Calculations on the (011) surface of Sr3Ga4 (Immm) (ending in half a plane of Sr over Sr and Ga) with r2SCAN yield a tensile surface stress averaged over directions of 0.0 N/m.

With r2SCAN, we obtain for the (001) face of FeNdSi (P4/nmm, #129) (Nd-terminated, with Si beneath) a tensile surface stress averaged over directions of 1.0 N/m.

Calculations on the (110) face of B1 HfN (terminated by half a plane of HfN, with HfN beneath) with r2SCAN yield a tensile surface stress averaged over directions of 3.1 N/m.

Calculations on the (011) face of Pt3Si (Pnma, #62) (Pt-terminated, with PtSi beneath) with r2SCAN yield a tensile surface stress averaged over directions of 2.9 N/m.

With r²SCAN+rVV10, we obtain for the (10-1) face of AsS2 (P21, #4) (S-terminated, with S and As2S2 beneath) a tensile surface stress averaged over directions of -0.1 N/m.

Calculations on the (111) surface of V3Co20B6 (Fm-3m) (ending in 3 Co over 3 Co and 3 B) with r2SCAN yield a tensile surface stress averaged over directions of 1.8 N/m.

Calculations on the (100) face of inverse Heusler Fe2NiSi (terminated by half a plane of FeSi, with FeNi beneath) with r2SCAN yield a tensile surface stress averaged over directions of 3.4 N/m.

With r2SCAN, we obtain for the (210) face of RhSSb (P213, #198) (S-terminated, with S and 2 Rh beneath) a tensile surface stress averaged over directions of 1.0 N/m.

Calculations on the (0001) face of CeMg2Ni9 (R-3m, #166) (terminated by half a plane of Ni, with Mg beneath) with r2SCAN yield a tensile surface stress averaged over directions of 1.2 N/m.

With r²SCAN+rVV10, we obtain for the (110) face of AlTe4Y5 (I4/m, #87) (Te-terminated, with Y and Te beneath) a tensile surface stress averaged over directions of 0.7 N/m.

Calculations on the (0001) face of calcite (CCaO3) (terminated by half a plane of Ca, with CO3 beneath) with r2SCAN yield a tensile surface stress averaged over directions of 0.7 N/m.

Calculations on the (010) face of B2Ir2La (Fddd, #70) (B-terminated, with LaIr2 beneath) with r2SCAN yield a tensile surface stress averaged over directions of 2.5 N/m.